First-principles data

(NH4)2Ge7O15 in C2/c
functional: HSE06
calculated band gap: 4.9 eV

cesium manganese titanium telluride (Cs2MnTiTe4) in Fddd
functional: HSE06
calculated band gap: 1.4 eV

potassium strontium titanium fluoride (KSrTiF6) in Imma
functional: r²SCAN+U
calculated band gap: 2.0 eV

Co2YCP in Cmcm
functional: HSE06
calculated band gap: 0.0 eV

L-Mg2NF
functional: HSE06
calculated band gap: 3.6 eV

ZrTe3 in P21/m
functional: HSE06
calculated band gap: 0.0 eV
measured: band gap = 0 eV (monoclinic, a metal, no gap)

thorium tin nitride (Th3SnN3) in C2/m
functional: HSE06
calculated band gap: 0.0 eV

Rb2AgBrCl6 in I4/mmm
functional: HSE06
calculated band gap: 0.7 eV